Task: estimate the ωB97M-V/SMD//B3LYP-D4 result for Si-H bond oxidation by HO2⁻ in water (Si cluster model Si(SiH3)3-H) (additional explicit waters: none, etchant: 1 mol/L, oxidation mechanism: stepwise) (remark: this method missed its lab check; B3LYP-D4 and ωB97M-V disagree, so the saddle may be misplaced; probably too high, as this functional overestimates saddles with a long O-O bond; with so few waters the barrier may be far off).
Answer: largest free energy barrier at 25 °C measured from the reactants or any preceding minimum 75.5 kJ mol⁻¹, per-bond log10 TST rate (rate in s⁻¹) for 1 M etchant at T = 25 °C -0.4 and Eyring log(k_2/M⁻¹ s⁻¹) per bond at 25 °C and infinite dilution 1.0

Task: estimate the transition-state theory on RPBE with r2SCAN+rVV10's prefactor result for a single Au adatom at a B step (with a triangular microfacet) of Ir(111) (remark: the same calculation in r2SCAN+rVV10 missed its lab check on barriers).
Answer: hopping rate per path along the step edge, at its foot, at 25 °C 1.5e+06 s⁻¹, hopping rate per path along the step edge, at its foot, at 100 °C 2.4e+07 s⁻¹, hopping rate per path along the step edge, at its foot, at 250 °C 5.7e+08 s⁻¹ and hopping rate per path along the step edge, at its foot, at 400 °C 3.3e+09 s⁻¹

Task: estimate the HSE06 on r2SCAN+rVV10 geometries result for AlN in the NaCl (B1) structure containing 8.33% magnesium and 8.33% tin on the metal sites (cell and ions relaxed to zero stress, single Al40Mg4Sn4N48 SQS cell) (remark: this method missed its lab check).
Answer: calculated E_g (counting any defect levels) 4.70 eV

Task: estimate the r2SCAN+rVV10//rev-vdW-DF2 result for dissociation of adsorbed CCHCHCHCHCC into adsorbed CHCHCHC and CHCC on the (101) surface of θ-CuAl2, Al/Cu-terminated (remark: the same calculation in rev-vdW-DF2 missed its lab check; the surface itself rearranges; the barrier may be far too high, as the path may not begin at the reactant's lowest pose).
Answer: intrinsic activation energy of the surface step, from the adsorbed reactant 1.20 eV

Task: estimate the rev-vdW-DF2 result for WF6 adsorbed on the bare W2N(001) surface (tetragonal, β-Mo2N structure) (not dissociated, surface concentration 0.68E14 cm-2) (remark: the same calculation in r2SCAN+rVV10 missed its lab check; partly dissociated, with a bond stretched by over 18%; the surface is metastable, as it has a lower form).
Answer: E_ad (negative values indicate attraction to the surface) -3.23 eV

Task: estimate the r²SCAN result for H in an interstitial position in orthorhombic NiSi (Pnma) (MnP-type, supercell with 96 lattice sites) (remark: not checked against measurements).
Answer: energetic preference over off-centered H on a vacant Ni site at the Si-rich limit 0.86 eV and energetic preference over off-centered H on a vacant Si site at the Si-rich limit 0.28 eV

Task: estimate the PBEsol on HSE06 geometries result for a Nb-on-Zr substitution adjacent to interstitial O in monoclinic ZrO2 (charge -2, spin 1/2, about C1 symmetry, nucleus: Nb with 8 O at 2.04 to 2.39 Å, part of the defect and with the most spin) (remark: transition-metal guests' couplings missed their lab check; the orbital term is left out, and may be large).
Answer: axial part (A∥ − A_iso)/2 of the niobium-93 hyperfine tensor 87.3 MHz

Task: estimate the r2SCAN with HSE06 band edges + a hydrogenic model with r2SCAN's band mass result for Ir on In's site in wurtzite InN (P63mc) (remark: an unsure finite-size correction; spin-orbit coupling matters here, and is left out; less sure for a partly filled d or f shell; this method missed its lab check).
Answer: E(+/2+) - E_VBM 0.66 eV, E_CBM - E(+/2+) 0.02 eV, E(0/+) - E_VBM 0.67 eV and E_CBM - E(0/+) 0.01 eV